Calculated properties

Compound, Space group, System, Functional, net magnetic moment μ [μB per atom]
VPtSe2Te2, "P-3m1, trigonal", in the TaPtSe2Te2 lattice, vdW-DF-cx, 0.19